{"compound": "orthorhombic Al2 Ge1 Mn1", "space_group": "Cmcm", "system": "(001) slab, thickness t = 11.8 Å", "method": "PBEsol+DMFT", "largest screened d-shell local moment in the paramagnetic phase [μB]": 0.728, "largest equal-time local magnetic moment of any d shell [μB]": 2.042, "quasiparticle mass enhancement factor m*/m_b": 1.927}
{"compound": "tetragonal Mo2 O10 Ti1 V1", "space_group": "P4", "method": "PBEsol+DMFT", "largest screened d-shell local moment in the paramagnetic phase [μB]": 0.946, "largest equal-time local magnetic moment of any d shell [μB]": 1.613}
{"compound": "rhombohedral Ag1 Ni2 Sn4", "space_group": "R-3m", "method": "PBEsol+DMFT", "largest screened d-shell local moment in the paramagnetic phase [μB]": 0.041, "largest equal-time local magnetic moment of any d shell [μB]": 0.949, "quasiparticle mass enhancement factor m*/m_b": 1.106}
{"compound": "monoclinic S3 Ti1", "space_group": "P2₁/m", "system": "Be at the S position (Be_S) (site 3 of 3), 1 in every 24 substituted", "method": "PBEsol+DMFT", "largest screened d-shell local moment in the paramagnetic phase [μB]": 0.244, "largest equal-time local magnetic moment of any d shell [μB]": 1.488}
{"compound": "monoclinic Co7 Ga3", "space_group": "C2/m", "system": "(100) slab, thickness t = 11.3 Å", "method": "PBEsol+DMFT", "remark": "doubtful: the cells may differ in a second way, such as a distortion that only some of them made, so their differences needn't come from the stated change", "largest screened d-shell local moment in the paramagnetic phase [μB]": 0.912, "largest equal-time local magnetic moment of any d shell [μB]": 1.619, "quasiparticle mass enhancement factor m*/m_b": 2.227}
{"compound": "V2GaC", "space_group": "P63/mmc", "system": "Au substituting for Ga, 1 in 8", "method": "PBEsol+DMFT", "largest screened d-shell local moment in the paramagnetic phase [μB]": 0.168, "largest equal-time local magnetic moment of any d shell [μB]": 1.796}
{"compound": "monoclinic Co1 Ge1 O3", "space_group": "C2/c", "system": "(001) slab, thickness t = 7.4 Å", "method": "PBEsol+DMFT", "largest screened d-shell local moment in the paramagnetic phase [μB]": 2.912, "largest equal-time local magnetic moment of any d shell [μB]": 2.929}
{"compound": "orthorhombic C1 N3 V2 W2", "space_group": "Fmm2", "method": "PBEsol+DMFT", "largest screened d-shell local moment in the paramagnetic phase [μB]": 0.096, "largest equal-time local magnetic moment of any d shell [μB]": 1.690}
{"compound": "Cs2 Ni1 Rh2 S4", "system": "slab model of the (110) surface, roughly 8 angstroms thick, using the ordered phase's crystallographic axes, outermost sulfur atoms replaced by oxygen", "method": "PBEsol+DMFT", "largest screened d-shell local moment in the paramagnetic phase [μB]": 0.385, "largest equal-time local magnetic moment of any d shell [μB]": 1.311, "quasiparticle mass enhancement factor m*/m_b": 1.425}
{"compound": "tetragonal Cr1 N1 Nb1", "space_group": "P4/nmm", "system": "neutral N on the Cr site (N_Cr), supercell size: 24 atoms", "method": "PBEsol+DMFT", "largest screened d-shell local moment in the paramagnetic phase [μB]": 0.317, "largest equal-time local magnetic moment of any d shell [μB]": 1.988}
{"compound": "tetragonal Fe4 Si2 Tm1", "space_group": "P4₂/mnm", "system": "(100) slab, thickness t = 6.9 Å", "method": "PBEsol+DMFT", "largest screened d-shell local moment in the paramagnetic phase [μB]": 1.629, "largest equal-time local magnetic moment of any d shell [μB]": 2.263, "quasiparticle mass enhancement factor m*/m_b": 2.704}
{"compound": "tetragonal Co1 Mo1 Nb2", "space_group": "P4/mmm", "system": "(110) slab, thickness t = 6.7 Å", "method": "PBEsol+DMFT", "largest screened d-shell local moment in the paramagnetic phase [μB]": 0.710, "largest equal-time local magnetic moment of any d shell [μB]": 1.776, "quasiparticle mass enhancement factor m*/m_b": 1.473}